We ran rev-vdW-DF2//r2SCAN+rVV10 on the etch step (*NH)(*O)2SiF + HF(g) + HF(g) → (*O)2SiF2···*NH2 + HF(g) (HF adding across the Si-N back bond, with a second HF as the proton's relay; NH in place of one of the site's O neighbours) on hydroxylated low-cristobalite SiO2(101) with 4.9 non-geminal silanols per nm² (1.63 nm² supercell) (remark: not checked against measurements; a better way to the gas may need less) and found that its energy of the desorbed gaseous product relative to its adsorbed state is 0.57 eV.
When the reaction SiH4(g) + Cl* → SiH3* + HCl(g) (exchange with a surface group; the two bonds swap partners) at a surface Si atom on Si(001)-(2×1):Cl (2.36 nm² supercell) is calculated with rev-vdW-DF2//r2SCAN+rVV10 (remark: not checked against measurements; includes a rearrangement after desorption; other bonds change too), the energy needed to release the adsorbed product into the gas phase is -0.14 eV.